tetragonal yttrium dicarbide was studied in GGA-PBEsol, where its density of states within about 0.2 eV of the Fermi energy equals 0.249 states/eV per atom, its average Fermi velocity equals 9.505 10⁵ m/s, its direction-averaged Drude plasma frequency equals 7.084 eV, its unscreened plasma energy in the basal plane equals 6.619 eV, its intraband plasma energy for polarisation parallel to the c axis equals 7.933 eV and its mean ρ_0 × λ over crystal directions equals 10.13 10⁻¹⁶ Ω m².
Within GGA-PBE, TiVC₂ (P4/mmm) is found to have a density of states within about 0.2 eV of the Fermi energy of 0.415 states/eV per atom and an average Fermi velocity of 4.423 10⁵ m/s.